First-principles data

With r2SCAN, we obtain for rhombohedral strontium rhodium oxide Sr3RhO6 (R-3, #148) an elastic modulus c15 of 5.7 GPa.
Calculations on rhombohedral La-Zr-Ni compound LaZr2Ni9 (R-3m, #166) with r2SCAN yield an elastic modulus c11 of 259 GPa, an elastic modulus c12 of 128 GPa, an elastic modulus c13 of 111 GPa, an elastic modulus c33 of 279 GPa, an elastic modulus c44 of 58.1 GPa and an elastic modulus c14 of 10.6 GPa.
Calculations on tetragonal rhodium germanide Rh5Ge7 (I4mm, #107) with r2SCAN yield an elastic modulus c11 of 239 GPa, an elastic modulus c12 of 130 GPa, an elastic modulus c13 of 114 GPa, an elastic modulus c33 of 236 GPa, an elastic modulus c44 of 51.9 GPa and an elastic modulus c66 of 93.8 GPa.
With r2SCAN, we obtain for orthorhombic ordered VW1.5Mo1.5 (Immm, #71) an elastic modulus c11 of 480 GPa, an elastic modulus c12 of 176 GPa, an elastic modulus c13 of 167 GPa, an elastic modulus c22 of 416 GPa, an elastic modulus c23 of 223 GPa and an elastic modulus c33 of 412 GPa.
With r2SCAN, we obtain for rhombohedral Bi6O8S (R-3, #148) an elastic modulus c15 of 0.5 GPa.
Calculations on monoclinic titanium niobium oxide TiNb2O6 (C2, #5) with r2SCAN+U yield an elastic modulus c11 of 351 GPa, an elastic modulus c12 of 141 GPa, an elastic modulus c13 of 174 GPa, an elastic modulus c22 of 266 GPa, an elastic modulus c23 of 167 GPa and an elastic modulus c33 of 300 GPa.
Calculations on tetragonal Mg-Pd-Pt compound Mg2Pd6Pt (P42/mnm, #136) with r2SCAN yield an elastic modulus c11 of 257 GPa, an elastic modulus c12 of 82.5 GPa, an elastic modulus c13 of 132 GPa, an elastic modulus c33 of 201 GPa, an elastic modulus c44 of 78.3 GPa and an elastic modulus c66 of 25.2 GPa.
With r2SCAN, we obtain for SrC2-II (C2/c, #15) an elastic modulus c11 of 79.8 GPa, an elastic modulus c12 of 31.4 GPa, an elastic modulus c13 of 23.8 GPa, an elastic modulus c22 of 70.1 GPa, an elastic modulus c23 of 58.3 GPa and an elastic modulus c33 of 70.2 GPa.
Calculations on tetragonal tantalum molybdenum oxide Ta2MoO6 (P42/mnm, #136) with r2SCAN+U yield an elastic modulus c11 of 307 GPa, an elastic modulus c12 of 231 GPa, an elastic modulus c13 of 150 GPa, an elastic modulus c33 of 358 GPa, an elastic modulus c44 of 76.3 GPa and an elastic modulus c66 of 246 GPa.
Calculations on NbCo3Al2 (P4/mmm) with r2SCAN yield an elastic modulus c11 of 260 GPa, an elastic modulus c12 of 79.4 GPa, an elastic modulus c13 of 125 GPa, an elastic modulus c33 of 281 GPa, an elastic modulus c44 of 143 GPa and an elastic modulus c66 of 117 GPa.
With r2SCAN+rVV10, we obtain for trigonal strontium zinc antimonide SrZn2Sb2 (P-3m1, #164) an elastic modulus c11 of 99.6 GPa, an elastic modulus c12 of 30.5 GPa, an elastic modulus c13 of 27.0 GPa, an elastic modulus c33 of 83.4 GPa, an elastic modulus c44 of 6.5 GPa and an elastic modulus c14 of 2.6 GPa.
Calculations on Ca2CuSb2 (Cmc21) with r2SCAN+rVV10 yield an elastic modulus c44 of 11.0 GPa, an elastic modulus c55 of 28.4 GPa and an elastic modulus c66 of 40.6 GPa.